{"compound": "isolated slab with 3 metal-atom layers built from bulk ferroelectric Pca21 HfO₂ in the (001) orientation", "system": "c-axis polarization, per 26 Å² cell: 1 extra OH⁻ on the positive side, 1 extra H⁺ on the negative side", "method": "one-shot HSE06 on r²SCAN+rVV10 orbitals and geometries", "remark": "not checked against measurements; sensitive to the arrangement of H", "ionisation energy minus that of the adsorbate-free film (taken from the bulk valence band edge, mean of both sides) [eV]": -0.55}
{"compound": "unsupported (101) slab of rutile TiO₂ (space group P42/mnm) containing 6 cation layers", "system": "2 by 1 cell, each surface having taken up 1 H₂O for every 50 Å²", "method": "one-shot HSE06 on r²SCAN+rVV10 orbitals and geometries", "remark": "not checked against measurements; sensitive to the arrangement of H", "ionisation energy minus that of the adsorbate-free film (taken from the bulk valence band edge, mean of both sides) [eV]": -0.47}
{"compound": "a free-standing (111) film of 5 cation layers cut from polar orthorhombic (Pca21) ZrO2", "system": "polar axis c, with 2 H2O taken up on each face per 46 Å² cell", "method": "one-shot HSE06 on r²SCAN+rVV10 orbitals and geometries", "remark": "not checked against measurements; it may have no barrier to the lower form; sensitive to the arrangement of H; only metastable", "ionisation energy minus that of the adsorbate-free film (taken from the bulk valence band edge, mean of both sides) [eV]": -0.28}
{"compound": "slab model of the monoclinic Hf₀.₅Zr₀.₅O₂ (111) surface (P21/c, free-standing, 5 cation layers)", "system": "4 H₂O adsorbed on each side of the slab per 49 Å² cell, alternating Hf and Zr cation planes", "method": "one-shot HSE06 on r²SCAN+rVV10 orbitals and geometries", "remark": "not checked against measurements; sensitive to the arrangement of H", "ionisation energy minus that of the adsorbate-free film (taken from the bulk valence band edge, mean of both sides) [eV]": -0.93}
{"compound": "unsupported (100) slab of rutile SnO₂ (space group P42/mnm) containing 6 cation layers", "system": "2 × (NH in place of O) per 30 Å² on each face, 2×1 supercell", "method": "one-shot HSE06 on r²SCAN+rVV10 orbitals and geometries", "remark": "not checked against measurements; sensitive to the arrangement of H", "ionisation energy minus that of the adsorbate-free film (taken from the bulk valence band edge, mean of both sides) [eV]": -1.67}
{"compound": "a free-standing (01-12) film of 8 cation layers cut from α (corundum, R-3c) Al2O3", "system": "indexed on a 4.8 × 4.8 × 13.0 Å cell, with 2 H2O taken up on each face per 24 Å² cell", "method": "one-shot HSE06 on r²SCAN+rVV10 orbitals and geometries", "remark": "not checked against measurements; sensitive to the arrangement of H", "ionisation energy minus that of the adsorbate-free film (taken from the bulk valence band edge, mean of both sides) [eV]": -0.51}